Calculated properties

| crystal | case | functional | remark | ¹⁷O quadrupole coupling constant (C_Q) [MHz] |
|---|---|---|---|---|
| low-density amorphous InGaZnO4 (5.53 g/cm³) | O atom (bonded to 2 In and 1 Ga; 2.54 Å from the defect) at an O vacancy holding one H (charge +1; as H on metal; the missing O was bonded to 1 In, 1 Ga and 1 Zn; nearest metals Ga at 1.7 Å, Zn at 2.0 Å, In at 2.3 Å, Ga at 2.8 Å and Ga at 3.3 Å) | LAK on r2SCAN geometries | such values missed their lab check; a learned potential made the glass; includes a lasting rearrangement of the glass | 5.38 |